Calculated properties

According to PBEsol, indium replacing cadmium (In_Cd) (site 2 of 3) in trigonal ordered Cd0.5Zn0.5Te (space group P3m1, trigonal) (dopant: In, 16.7%) (remark: doubtful) has a cell spin magnetic moment of 0.117 μB and a maximum atom-resolved spin moment of 0.023 μB. According to PBEsol, a neutral magnesium vacancy (V_Mg) in normal spinel magnesium indate (28 atoms per supercell) has a cell spin magnetic moment of 2 μB and a maximum atom-resolved spin moment of 0.383 μB. According to LDA, bismuth replacing magnesium (Bi_Mg) (site 1 of 2) in monoclinic ordered MgGe0.5Si0.5N2 (space group P2_1, monoclinic) (1 out of 8) has a cell spin magnetic moment of 1 μB and a maximum atom-resolved spin moment of 0.744 μB. According to PBEsol, nitrogen replacing oxygen (N_O) in tetragonal lanthanum orthovanadate (space group I4_1/amd, tetragonal) (dopant: N, 12.5%) has a cell spin magnetic moment of 1 μB and a maximum atom-resolved spin moment of 0.502 μB. According to RPBE, a neutral nitrogen vacancy (V_N) (next to 3 Si) in hexagonal ordered Ge1.5Si1.5N4 (space group P-6, hexagonal) (28 atoms per supercell) (remark: doubtful) has a cell spin magnetic moment of 0.998 μB. At the r2SCAN level, Se substituting for Br in KBr (space group Pm-3m) (1 in 16) shows a cell spin magnetic moment of 1 μB and a maximum atom-resolved spin moment of 0.458 μB. At the LDA level, a neutral tungsten vacancy (V_W) (next to 6 Se) in trigonal ordered WSe1.5Te0.5 (space group P3m1, trigonal) (24 atoms per supercell) (remark: doubtful) shows a cell spin magnetic moment of 0.431 μB and a maximum atom-resolved spin moment of 0.048 μB. According to PBE, neutral interstitial aluminum (Al_i) in monoclinic GaAl5N6 (space group Cm, monoclinic) (36 atoms per supercell) has a cell spin magnetic moment of 1 μB and a maximum atom-resolved spin moment of 0.161 μB. According to LDA+U, a neutral copper vacancy (V_Cu) in monoclinic ordered CuGa0.5Al0.5O2 (space group C2/m, monoclinic) (+2.4% biaxial strain in the (10-10) plane, 32-atom supercell) (remark: doubtful: the moment doesn't fit the electron count, so bands are partly filled on this k-mesh) has a cell spin magnetic moment of 0.568 μB and a maximum atom-resolved spin moment of 0.118 μB. According to PBE, oxygen replacing nitrogen (O_N) in zinc-blende gallium(III) nitride (1 out of 16) (remark: doubtful) has a cell spin magnetic moment of 0.297 μB and a maximum atom-resolved spin moment of 0.009 μB. According to r2SCAN, S substituting for P (8-fold site) in Sr3P4 (space group Cc) (1 in 16) has a cell spin magnetic moment of 0.998 μB and a maximum atom-resolved spin moment of 0.184 μB. At the PBE+D3(BJ) level, Al substituting for Si in SiSSe (space group P3m1) (1 in 9) (remark: doubtful: the moment doesn't fit the electron count, so bands are partly filled on this k-mesh) shows a cell spin magnetic moment of 0.768 μB and a maximum atom-resolved spin moment of 0.078 μB. According to PBEsol, a neutral germanium vacancy (V_Ge) (site 1 of 3) in triclinic ordered Si0.5Ge1.5N2O (space group P1, triclinic) (30 atoms per supercell) has a cell spin magnetic moment of 4 μB and a maximum atom-resolved spin moment of 0.385 μB. According to LDA, germanium replacing nitrogen (Ge_N) (site 1 of 2) in orthorhombic Sc2InN3 (space group Immm, orthorhombic) (1 out of 15) (remark: doubtful: the moment doesn't fit the electron count, so bands are partly filled on this k-mesh) has a cell spin magnetic moment of 0.775 μB and a maximum atom-resolved spin moment of 0.186 μB. At the PBEsol level, a neutral magnesium vacancy (V_Mg) in orthorhombic MgFeF4 (space group Cmmm, orthorhombic) (24 atoms per supercell) shows a cell spin magnetic moment of 18 μB and a maximum atom-resolved spin moment of 3.956 μB. At the LDA level, a neutral gallium antisite on the arsenic site (Ga_As) (next to 1 Al and 3 Ga) in trigonal Ga2AlAs3 (space group P3m1, trigonal) (in-plane biaxial strain of +3%, (0001) orientation (pseudocubic {111}), 24-atom simulation cell) (remark: doubtful: the moment doesn't fit the electron count, so bands are partly filled on this k-mesh) shows a cell spin magnetic moment of 0.581 μB and a maximum atom-resolved spin moment of 0.136 μB. At the PBEsol level, Ba substituting for Y in LaYO3 (space group P-3m1) (16.7% Ba) shows a cell spin magnetic moment of 1.001 μB and a maximum atom-resolved spin moment of 0.106 μB. At the PBE level, a neutral carbon vacancy (V_C) in 3C-carborundum (54 atoms per supercell) (remark: doubtful: the moment doesn't fit the electron count, so bands are partly filled on this k-mesh) shows a cell spin magnetic moment of 0.628 μB and a maximum atom-resolved spin moment of 0.037 μB. According to HSE06+D3(BJ), silicon replacing arsenic (Si_As) (next to 4 Al) in trigonal GaAl2PAs2 (space group P3m1, trigonal) (1 out of 8) (remark: doubtful) has a cell spin magnetic moment of 0.000 μB and a maximum atom-resolved spin moment of 0.000 μB. According to PBEsol, a neutral In vacancy in ScCu3In2O6 (space group C2/m) (36-atom cell) has a cell spin magnetic moment of 3 μB and a maximum atom-resolved spin moment of 0.225 μB. At the HSEsol level, cadmium replacing silver (Cd_Ag) in rhombohedral ReAg2Cl6 (space group R-3, rhombohedral) (dopant: Cd, 12.5%) shows a cell spin magnetic moment of 11 μB and a maximum atom-resolved spin moment of 2.437 μB. According to r2SCAN, a neutral yttrium vacancy (V_Y) (site 2 of 3) in trigonal LaY3O6 (space group P3m1, trigonal) (30 atoms per supercell) has a cell spin magnetic moment of 3 μB and a maximum atom-resolved spin moment of 0.516 μB. At the PBE+D3(BJ) level, zinc replacing aluminum (Zn_Al) (site 4 of 4) in trigonal ordered AlSe0.75S0.25 (space group P3m1, trigonal) (1 out of 16) (remark: doubtful: the moment doesn't fit the electron count, so bands are partly filled on this k-mesh) shows a cell spin magnetic moment of 0.556 μB and a maximum atom-resolved spin moment of 0.025 μB. At the LDA level, copper replacing zinc (Cu_Zn) in a sheet of zinc gallium sulfide (ZnGa2S4) (1 out of 4) (remark: doubtful: the moment doesn't fit the electron count, so bands are partly filled on this k-mesh) shows a cell spin magnetic moment of 0.778 μB and a maximum atom-resolved spin moment of 0.243 μB. According to PBE, a neutral In-on-Mn antisite in LiMn2InTe4 (space group I-42m) (32-atom cell) (remark: doubtful: the moment doesn't fit the electron count, so bands are partly filled on this k-mesh) has a cell spin magnetic moment of 4.25 μB and a maximum atom-resolved spin moment of 3.978 μB. At the LDA level, barium replacing potassium (Ba_K) in rhombohedral K2CaC2O6 (space group R-3m, rhombohedral) (1 out of 8) (remark: doubtful) shows a cell spin magnetic moment of 0.232 μB and a maximum atom-resolved spin moment of 0.021 μB. According to PBEsol, a neutral Ta vacancy (site 2 of 2) in LiAgTa2O6 (space group R3) (40-atom cell) has a cell spin magnetic moment of 1 μB and a maximum atom-resolved spin moment of 0.288 μB. At the PBEsol level, a neutral H vacancy in Li2PdH4 (space group I4/mmm) (28-atom cell) (remark: doubtful: the moment doesn't fit the electron count, so bands are partly filled on this k-mesh) shows a cell spin magnetic moment of 0.879 μB and a maximum atom-resolved spin moment of 0.246 μB. According to HSE06+D3(BJ), tellurium replacing antimony (Te_Sb) in orthorhombic ordered NaMgSb0.5As0.5 (space group Pmma, orthorhombic) (1 out of 4) (remark: doubtful) has a cell spin magnetic moment of 0.001 μB and a maximum atom-resolved spin moment of 0.000 μB. According to LAK, a neutral Al vacancy (site 2 of 3) in ScAl3O6 (space group R3) (40-atom cell) has a cell spin magnetic moment of 3 μB and a maximum atom-resolved spin moment of 0.401 μB. According to r2SCAN+rVV10, a neutral C interstitial in C (space group Fmmm) (24-atom cell) (remark: doubtful) has a cell spin magnetic moment of 1.984 μB. At the PBEsol level, scandium replacing tungsten (Sc_W) in hexagonal ordered W0.5Mo0.5S2 (space group P-6m2, hexagonal) (1 out of 4) (remark: doubtful: the moment doesn't fit the electron count, so bands are partly filled on this k-mesh) shows a cell spin magnetic moment of 1.263 μB and a maximum atom-resolved spin moment of 0.186 μB.